First-principles data

uncovered Cu(111) surface, reaction MoO2Cl2 → MoOCl2* + O* (dissociative adsorption), 0.88 nm² cell / r2SCAN+rVV10 / ZPE correction to the adsorption energy of the unreacted adsorbed state: -0.01 eV
bare Ru(0001), reaction SiMe3(NMe2) → SiMe3* + NMe2* (dissociative adsorption), 1.01 nm² cell / r2SCAN+rVV10 / ZPE correction to the adsorption energy of the unreacted adsorbed state: -0.02 eV / ΔE_ZPE of the product state, referenced to the separated reactants: -0.05 eV